First-principles data

crystal & symmetry & theory & result \\
\hline
Ca$_3$N & P6$_3$/mcm & r2SCAN+rVV10 & N(E$_F$) 0.46 per eV per atom \\
TmP$_5$ & P2$_1$/m & r2SCAN shifted to the HSE06 gap & real part of the refractive index for E ∥ c at 589 nm 3.53; refractive index at 589 nm for light polarized along b 3.81; RI (589 nm, ⊥ bc plane) 3.96 \\
Sr2In17 & R-3m & r2SCAN & mean Bader basin volume V$_{Bader}$ of Sr 20.7 Å3; mean Bader basin volume V$_{Bader}$ of In 28.5 Å3 \\
ordered Hf$_{0.75}$Ti$_{0.25}$Sb$_{0.5}$As$_{0.5}$ & P3m1 & r2SCAN & elastic stiffness constant C$_{11}$ 170 GPa; elastic stiffness constant C$_{12}$ 80.7 GPa; elastic stiffness constant C$_{13}$ 92.9 GPa; elastic stiffness constant C$_{33}$ 191 GPa; elastic stiffness constant C$_{44}$ 110 GPa; elastic stiffness constant C$_{14}$ 3.8 GPa \\
SrMo(PO$_4$)$_2$ & P-1 & r2SCAN+U & mean Bader basin volume V$_{Bader}$ of Sr 17.8 Å3; mean Bader basin volume V$_{Bader}$ of Mo 11.5 Å3; mean Bader basin volume V$_{Bader}$ of P 2.8 Å3; mean Bader basin volume V$_{Bader}$ of O 15.9 Å3 \\
Sr$_2$Co(PO$_4$)$_2$ & P2$_1$/c & r2SCAN+U shifted to the HSE06 gap & long-wavelength index of refraction 1.66; clamped-ion dielectric permittivity ε(∞) 2.74; RI at 589 nm 1.67; long-wavelength refractive-index anisotropy 0.009; refractive-index anisotropy at 589 nm 0.010; Abbe's number 67 \\
Np$_2$TcIr$_3$P$_4$ & P-4m2 & r2SCAN & distance between the nearest iridium and phosphorus atoms 2.35 angstrom; distance between the nearest technetium and phosphorus atoms 2.42 angstrom; distance between the nearest neptunium and phosphorus atoms 3.07 angstrom \\
Sc$_2$NiRh & P4/mmm & r2SCAN & plasma frequency 5.21 eV; rms electron group velocity at E$_F$ 5.75 ×10⁵ m/s; resistivity–mean free path product (ρλ) 10.8 ×10⁻¹⁶ Ω m²; lowest plasma frequency ω$_p$ 4.56 eV; maximum plasma energy ħω_p 6.32 eV; ρλ product along the best axis 8.02 ×10⁻¹⁶ Ω m² \\
La4RuAu & C2/c & r2SCAN & bulk modulus 40 GPa \\
Mg3AgZn8 & P3m1 & r2SCAN & Fermi-level DOS projected onto Ag 4d orbitals (per eV per Ag atom) 0.035; Fermi-level DOS projected onto Zn 3d orbitals (per eV per Zn atom) 0.006 \\
C$_{11}$H$_9$N$_3$O$_2$S & P2$_1$ & r2SCAN+rVV10 & shear modulus 6.5 GPa; Young's modulus E 16.6 GPa; Poisson's ratio σ 0.28; volumetric mass density 1.49 g cm⁻³; modulus of hydrostatic compression 11.6 GPa; elastic anisotropy (universal index) 2.6 \\
NaAc2USe6 & R3 & r2SCAN+rVV10 & mean Bader basin volume V$_{Bader}$ of Na 9.0 Å3; mean Bader basin volume V$_{Bader}$ of Ac 27.7 Å3; mean Bader basin volume V$_{Bader}$ of U 19.4 Å3; mean Bader basin volume V$_{Bader}$ of Se 37.7 Å3 \\